1. Cs3MnH5 (space group I4/mcm), neutral hydrogen interstitial, supercell size: 36 atoms, reference: pure elements: r2SCAN+rVV10 defect formation energy 0.15 eV
2. Y4PdAg2Ga (space group R-3m), (10-10) surface plane, 5.8-Å-thick slab: r2SCAN calculated energy gap 0.00 eV
3. Li3Ce2C4O12F (space group P63/mmc): PBEsol magnetic moment per atom 0.09 μB per atom
4. SnH2F2 (space group P21): HSEsol calculated smallest valence-to-conduction band gap at the same k-point 4.947 eV
5. Sr3In2P4 (space group Pnnm): r2SCAN+D4 calculated energy gap 1.00 eV
6. RaIn2P2 (space group P63/mmc), neutral indium interstitial, 30 atoms per supercell: HSE06 calculated largest energy gap near the Fermi level 0.215 eV, calculated energy gap between occupied and unoccupied states 0.000 eV
7. RbHgF2Br (space group P21/m), (110) surface plane, 15.6-Å-thick slab: PBEsol electron affinity χ 4.31 eV
8. NaLi2InF6 (space group R3), zinc substitutional on lithium (site 1 of 2), 1 out of 8: r2SCAN ΔE_sub 4.07 eV
9. HfS2 (space group C2/m): rVV10 (remark: doubtful) effective mass of electrons 0.54 m₀
10. Hf5Ru4In (space group P4/mmm), (110) surface plane, 9.0-Å-thick slab: r2SCAN mean density of states in a window of roughly ±0.2 eV centred on E_F 0.613 states/eV per atom
11. Ta4VMn5 (space group P4/mmm): PET-OMat-S (machine-learned potential) C44 78.51 GPa, polycrystalline Poisson's ratio ν (Hill average) 0.302, longitudinal wave speed c_L in a polycrystal 5.386 km s⁻¹, aggregate shear-wave velocity V_S 2.866 km s⁻¹, Debye characteristic temperature from elastic data 396.5 K
12. Mn3Ga2Al (space group Cmmm), (100) surface, 5.7 Å film: r2SCAN magnetic moment per atom 1.77 μB per atom
13. β-MoGe2 (space group I4/mmm), Fe substituting for Ge, 1 in 18: r2SCAN ΔE_sub 1.09 eV
14. BeSe (space group P-3m1), sulfur substitutional on selenium, 1 out of 18: MACE-MPA-0+D3(BJ) (machine-learned potential) ΔE_sub -0.56 eV
15. MgScGa (space group F-43m), (110) surface plane, 9.0-Å-thick slab: N12-SX calculated smallest valence-to-conduction band gap at the same k-point 0.367 eV
16. Y2Sc2AlN5 (space group C2/m), (100) surface plane, 18.8-Å-thick slab: r2SCAN+SOC electron affinity χ 2.68 eV
17. epsilon′-FeH: HSE06 mean density of states in a window of roughly ±0.4 eV centred on E_F 0.188 states/eV per atom, spin polarisation near the Fermi level -58.75 %, maximum local spin moment 2.947 Bohr magnetons
18. LaIrZn (space group Imma): HSE12s mean density of states in a window of roughly ±0.4 eV centred on E_F 0.529 states/eV per atom
19. Ti4RuAlN2 (space group P-6m2), Sb substituting for Ru, 1 in 4: PBEsol mean density of states in a window of roughly ±0.4 eV centred on E_F 0.521 states/eV per atom
20. IrAl2O6 (space group P42/mnm), Hg substituting for Al, 1 in 8: HISS mean density of states in a window of roughly ±0.4 eV centred on E_F 0.113 states/eV per atom
21. haydeeite (MgH6Cu3O6Cl2), neutral oxygen monovacancy, 36 atoms per supercell: PBEsol total spin magnetic moment of the cell 4 Bohr magnetons, maximum local spin moment 0.632 Bohr magnetons
22. Mg2CdZnO4 (space group I-42m): r2SCAN heat of formation -2.11 eV/atom
23. MoWPt4 (space group Pmmn): HSE06 (remark: doubtful: it includes the strain energy of another functional's geometry) heat of formation -0.41 eV/atom
24. CaIn6Sn (space group P4/mmm), magnesium substitutional on indium (site 1 of 2), 1 out of 24: r2SCAN (remark: doubtful) mean density of states in a window of roughly ±0.4 eV centred on E_F 0.410 states/eV per atom
25. Mg2ScPd (space group F-43m), (110) surface plane, 9.4-Å-thick slab: r2SCAN+rVV10 workfunction 3.60 eV
26. rock-salt InSe (space group Fm-3m), (001) surface plane, 14.5-Å-thick slab: PBEsol mean density of states in a window of roughly ±0.2 eV centred on E_F 0.434 states/eV per atom
27. Zr2BTe (space group P63/mmc): PET-MAD-S 1.6 (machine-learned potential) heat of formation -1.00 eV/atom
28. Co2PdNi6 (space group C2/m), neutral cobalt on the palladium site, 36 atoms per supercell: r2SCAN+rVV10 mean density of states in a window of roughly ±0.4 eV centred on E_F 1.012 states/eV per atom, spin polarisation near the Fermi level -72.18 %, total spin magnetic moment of the cell 35.85 Bohr magnetons, maximum local spin moment 2.048 Bohr magnetons
29. K3Cu2O4 (space group Cmcm), neutral interstitial hydrogen, supercell size: 36 atoms, reference: pure elements: r2SCAN+D3(BJ) (remark: doubtful: it includes the strain energy of another functional's geometry) defect formation energy -0.29 eV
30. Zn6S5Se (space group C2), neutral S vacancy (site 2 of 3), 36-atom cell, from the pure elements: HSE06 defect formation energy 3.98 eV
31. Cd3S2O (space group Cc): r2SCAN heat of formation -0.90 eV/atom
32. MgPb2S2Se (space group P3m1), (11-20) surface, 10.1 Å film: EV93 electron affinity χ 2.96 eV